## a free-standing (010) film of 6 cation layers cut from antipolar orthorhombic (Pbca) ZrO2, indexed on a 10.1 × 5.3 × 5.1 Å cell, at -1.5% biaxial strain, bare
r²SCAN+rVV10 results
remark: not checked against measurements
separation of cation layers 1 and 2 (layer 1 outermost, mean of the two faces): 2.616 angstrom
separation of cation layers 2 and 3 (layer 1 outermost, mean of the two faces): 2.677 angstrom
separation of cation layers 3 and 4 (layer 1 outermost, mean of the two faces): 2.656 angstrom

## substrate-free HfO2 film with a thickness of 10 cation layers, cut parallel to the (011) plane of the polar Pca21 crystal, polar axis c, bare
r²SCAN+rVV10 results
remark: not checked against measurements; it may have no barrier to the lower form; only metastable
interlayer separation Δz between cation planes 1 and 2 (plane 1 at the positive polar surface): 1.333 angstrom
interlayer separation Δz between cation planes 2 and 3 (plane 1 at the positive polar surface): 2.050 angstrom
interlayer separation Δz between cation planes 3 and 4 (plane 1 at the positive polar surface): 1.686 angstrom
interlayer separation Δz between cation planes 4 and 5 (plane 1 at the positive polar surface): 1.858 angstrom
interlayer separation Δz between cation planes 5 and 6 (plane 1 at the positive polar surface): 1.737 angstrom
interlayer separation Δz between cation planes 6 and 7 (plane 1 at the positive polar surface): 1.860 angstrom

## m-Hf0.5Zr0.5O2 (-101) slab in vacuum (P21/c, 8 cation layers), Hf and Zr in alternate planes, with 3 HCl taken up on each face per 35 Å² cell
r²SCAN+rVV10 results
remark: not checked against measurements
separation of cation layers 1 and 2 (layer 1 outermost, mean of the two faces): 2.056 angstrom
separation of cation layers 2 and 3 (layer 1 outermost, mean of the two faces): 1.995 angstrom
separation of cation layers 3 and 4 (layer 1 outermost, mean of the two faces): 1.982 angstrom
separation of cation layers 4 and 5 (layer 1 outermost, mean of the two faces): 2.000 angstrom